Calculated properties

TiRu3Al2 (Cmmm), (010) surface, 6.3 Å film | DFT-r2SCAN | E<sub>surf</sub> 2.34 J/m^2
Zn<sub>3</sub>Ni<sub>7</sub> (010) surface (C2/m), 7.2 Å thick film | HISS (remark: doubtful: it includes the strain energy of another functional's geometry) | E<sub>surf</sub> 0.94 J/m^2
Ga<sub>2</sub>AsSb (100) surface (Pmn2<sub>1</sub>), 6.2 Å thick film | DFT-r2SCAN | E<sub>surf</sub> 0.63 J/m^2
Pd<sub>2</sub>La<sub>2</sub>Mg<sub>3</sub> (100) surface (C2/m), 14.4 Å thick film | DFT-r2SCAN | E<sub>surf</sub> 1.03 J/m^2
CuCo (11-20) surface (R-3m), 3.7 Å thick film | PET-OMat-S (machine-learned potential) | E<sub>surf</sub> 2.11 J/m^2
Pb<sub>2</sub>Cs<sub>2</sub>STe<sub>2</sub> (010) surface (C2/m), 10.5 Å thick film | DFT-r2SCAN | E<sub>surf</sub> 0.17 J/m^2
BaSF (100) surface (C2/m), 5.9 Å thick film | vdW-DF3-opt1 (remark: doubtful: it includes the strain energy of another functional's geometry) | E<sub>surf</sub> 0.77 J/m^2
cobalt metal (0001) surface (P6/mmm), 5.6 Å thick film | HISS (remark: doubtful: it includes the strain energy of another functional's geometry) | E<sub>surf</sub> 0.57 J/m^2; vs measured: Co (phase not stated): mean surface energy 2.282 J/m² (high temperature, printed temperature unit doubtful)
Ba<sub>3</sub>NF<sub>3</sub> (010) surface (P2<sub>1</sub>/m), 4.0 Å thick film | DFT (LDA) (remark: doubtful: it includes the strain energy of another functional's geometry) | E<sub>surf</sub> 0.65 J/m^2
AgPt<sub>2</sub>B (11-20) surface (R3m), 7.6 Å thick film | PET-MAD-S 1.6 (machine-learned potential) | E<sub>surf</sub> 1.36 J/m^2
Cu<sub>3</sub>YMg<sub>3</sub> (0001) surface (P6<sub>3</sub>/m), 8.7 Å thick film | DFT (LDA) (remark: doubtful: it includes the strain energy of another functional's geometry) | E<sub>surf</sub> 1.29 J/m^2
Co<sub>5</sub>Fe (10-10) surface (P-3m1), 13.6 Å thick film | DFT-PBEsol (remark: doubtful: the cells may differ in a second way, such as a distortion that only some of them made, so their differences needn't come from the stated change) | E<sub>surf</sub> 2.43 J/m^2
α-uranic oxide (10-10) surface (P-3m1), 19.5 Å thick film | PBEsol+U (remark: doubtful: it includes the strain energy of another functional's geometry) | E<sub>surf</sub> 0.64 J/m^2
TaTi<sub>2</sub>C<sub>2</sub>N (10-10) surface (P-3m1), 10.6 Å thick film | DFT-PBEsol | E<sub>surf</sub> 3.78 J/m^2
SnZn<sub>2</sub>SiN<sub>4</sub> (110) surface (Pmn2<sub>1</sub>), 8.4 Å thick film | DFT-r2SCAN | E<sub>surf</sub> 1.72 J/m^2
GaScMg (10-10) surface (P6<sub>3</sub>/mmc), 8.2 Å thick film | r²SCAN+SOC | E<sub>surf</sub> 1.66 J/m^2